Calculated properties

According to r²SCAN+rVV10, the reaction O-Ta(NMe2)4* + NH2 → O-Ta(NMe2)3(NMeCH2)* + NH3 (hydrogen abstraction by a radical; following O-H* + Ta(NMe2)5 → O-Ta(NMe2)4* + HNMe2; the grafted Ta is bonded to one O of the surface) on hydroxylated α-cristobalite SiO2(101) (single silanols, 4.9 OH/nm²) (lateral cell size 1.63 nm²) (remark: not checked against measurements) has an energy of the separated products relative to the separated reactants of -0.95 eV, a relative energy of the adsorbed product state before desorption (separated reactants = 0) of -1.10 eV and a desorption energy E_des of the gaseous product of 0.14 eV.
At the rev-vdW-DF2 level, the reaction Ti(N(CH3)2)2Cl* → Ti(N(CH3)2)Cl* + N(CH3)2* on N/Ti-terminated TiN(100) (remark: this method puts whole depositions too far uphill) shows a ΔE of reaction with adsorbates at infinite separation of 0.90 eV.
At the RPBE//rev-vdW-DF2 level, breakdown of CCCHCHCO already adsorbed on rhodium (100) into CHCHCC* and CO* (remark: not checked against measurements) shows a ΔE of reaction with adsorbates at infinite separation of -0.72 eV.
According to r²SCAN on r²SCAN+rVV10 geometries, the reaction P-O + H2S → P-SH + H-O of one molecule with one P-O bond in B- and P-doped silica glass with B:P:Si = 3:2:14 (simulated as Si28B6P4O75) (at a single typical bond 1.57 Å long, where the attacked phosphorus has 4 P–O bonds and the leaving oxygen has 1 O–P and 1 O–Si bonds 123° apart) (remark: the same calculation in r2SCAN+rVV10 missed its lab check on reaction energies; the glass is a bond-switching model) has a ΔrE relative to the infinitely separated molecule and glass, negative if exoergic of 0.95 eV.
At the optB88-vdW//rev-vdW-DF2 level, the splitting of SiH3SiH2SiH2* into SiH3SiH2* and SiH2* on the (010) face of NiSi terminated by nickel and silicon (b the shortest axis, c the longest) (remark: not checked against measurements; an adsorbate has partly split) shows a ΔE of reaction with adsorbates at infinite separation of -0.57 eV.
At the HSE06-D3(BJ)//r²SCAN+rVV10 level, the etch step (*Ge)GeF3 + *Ge-F → *Ge + *Ge + GeF4(g) (GeF4 leaving, with a neighbour's F; once the site has reacted with 2 F2) on F-Ge(110) surface with each top Ge atom singly terminated (1.36 nm² slab model) (remark: not checked against measurements; may include the relief of strain in an etched pit; other bonds change too) shows a ΔE (adsorbed products, before desorption) of 0.81 eV.
According to rev-vdW-DF2, the bond scission of adsorbed SiFN(CH3)2 that gives N(CH3)2* and SiF* on the Si-terminated (110) surface of Mo5Si3 (remark: not checked against measurements) has a ΔE of reaction with adsorbates at infinite separation of -0.21 eV.
At the rev-vdW-DF2//r²SCAN+rVV10 level, the reaction SiH2Cl2 → SiH2Cl* + Cl* (dissociative adsorption) on clean Co(0001) (lateral cell area of 0.84 nm²) (remark: not checked against measurements) shows an E_rxn (product vs. separated reactants) of -2.27 eV.